Computed values

Al_Ni substitutional defect at the coincidence interface between NiAl(110) and O-terminated SiO2(0001) (α-quartz), 1 antisite/1.74 nm², 15:8 surface-cell match, twist angle 30°, strain in SiO2 of 2.9% and 0.8%
functional: RPBE
remark: the same calculation in r2SCAN missed its lab check; an idealized interface, with no sites tried inside the SiO2; the partner has distorted; the conductor would break within itself first; the fracture surfaces are metastable; the bare oxygen-rich face may have a lower form
Rice–Wang ΔW_sep per antisite atom, antisite on the NiAl fracture surface (negative = embrittling): -0.28 eV

CHCHCHCC dissociation into CHCHCH and C2 on the Ni-terminated (100) surface of δ-Ni2Si (lattice axes b < a < c)
functional: rev-vdW-DF2
TS bond distance of the cleaving C–C bond: 2.08 Å
ν‡ (magnitude of the imaginary frequency, fixed slab): 327 1/cm
net Bader charge of the adsorbate at the transition state: -1.93 e
zero-point energy correction to the forward activation energy: -0.11 eV